Computed values

PBEsol predicts that trigonal Ba3As2S8 (No. 164) (under biaxial strain of -0.75% in the (0001) plane) has a volume per atom of 25.4 A^3/atom.
r2SCAN gives rhombohedral NbTa2HfC3 (No. 160) a volume per atom of 12.8 A^3/atom.
r2SCAN+D3(BJ) predicts that SO2Cl2 (Fdd2) has a volume per atom of 20.7 A^3/atom.
LDA gives W2VS5Te (P3m1) (on the lattice of W2ZrS5Te) an average DOS within approximately ±0.2 eV of the Fermi level of 0.325 states/eV per atom, a spin polarization around the Fermi energy of -35.23 % and a largest local magnetic moment (spin contribution) of 0.436 μ_B.
PBEsol gives tetragonal In8CuPdNi2 (No. 89) a volume per atom of 18.7 A^3/atom.
r2SCAN gives chalcopyrite TlAgTe2 (using the AgInTe2 cell parameters) a GH of 11.82 GPa, a Young's modulus (Voigt–Reuss–Hill average) of 32.61 GPa, an elastic stiffness constant C11 of 54.47 GPa, an elastic stiffness constant C12 of 40.53 GPa, an elastic stiffness constant C13 of 40.75 GPa and an elastic stiffness constant C33 of 52.79 GPa.
HSE06 predicts that orthorhombic CoPtFeMn (No. 44) (uniaxial strain ∥ [100]: -1.2%) (remark: doubtful: it relaxed to a cell whose proportions differ from the given one's by over 8%) has a net spin moment of 0.00 Bohr magnetons per atom.
Measurements on Li3N (P6/mmm) find a formation enthalpy of -164.6 kJ/mol, or -0.4265 eV/atom (298 K). WC gives α-trilithium nitride an E_f of -0.37 eV/atom.